Simulation summary

* CdIn2SnAs4 [I-4], (110) surface: r2SCAN+rVV10 γ_surf 0.72 J/m^2
* Zr3O [R-3m], (01-12) surface: PBEsol γ_surf 1.86 J/m^2
* (111) MgTi₅Cr₆Ge₆ surface [Amm2, orthorhombic]: r²SCAN γ_surf 1.71 J/m^2
* Bi2FeMoO7 [Cc], (110) surface: r2SCAN+rVV10 γ_surf 0.77 J/m^2